Computed values

With HSE, we obtain for the N interstitial in zinc-blende carborundum (3C polytype, charge +2, spin 1/2, about C2v symmetry, nucleus: Si with 4 C at 1.84 to 1.89 Å, 2.65 Å from the atom with the most spin, mean of 2 alike) (remark: the isotropic part lacks core polarization) an eigenvalue of A(²⁹Si) closest to zero of -27.5 MHz, a ²⁹Si hyperfine parameter A$_{2}$ (principal values ordered by magnitude) of -28.3 MHz and a silicon-29 hyperfine interaction along the principal axis of strongest coupling of -70.5 MHz. With a mean-field microkinetic model on optB88-vdW//rev-vdW-DF2 (worse than guessing on published processes), we obtain for thermal ALD of CoSi2 on Si-terminated CoSi2(111) from Co(iPr-dad)2, then Si2Cl6, then H2 (doses: 10 Pa for 2 s then 100 Pa for 10 s then 100 Pa for 10 s, with 5 s purges, iPr-dad: 1,4-diisopropyl-1,4-diazabutadiene) (remark: this model missed its lab check; growth from the precursor alone may be false; the model has no sink for the precursor's carbon, so any that stays limits growth; some by-products' volatility is assumed; no growth of CoSi2, with solid C favoured; that may be false, as this functional puts deposition too far uphill) a net Co loading per cycle at T = 100 °C of 0.00 atoms/nm² and a net Si loading per cycle at T = 100 °C of 0.00 atoms/nm². With ωB97M-V//ωB97X-D3(BJ), we obtain for the gas-phase dissociative ionization e⁻ + CF2CFCF2 → C2F3⁺ + CF2 + 2 e⁻ (parent molecule: pentafluoroallyl radical) (remark: not checked against measurements; a ground state's spin is unsure) a reaction threshold energy from thermochemistry at 0 K of 13.14 eV. Calculations on an In atom (bonded to 6 O; 2.66 Å from the defect) at an O vacancy holding two H (charge +2; as one H on metal and a hydroxyl; the missing O was bonded to 2 In, 1 Ga and 1 Zn; nearest metals Zn at 2.0 Å, Ga at 2.1 Å, In at 2.5 Å, In at 2.9 Å and Ga at 3.2 Å) in amorphous In-Ga-Zn oxide (In:Ga:Zn = 1:2:1) with LAK on r2SCAN geometries (remark: such values missed their lab check, which had only other elements; a learned potential made the glass) yield an indium-115 quadrupolar coupling C_Q of 163 MHz.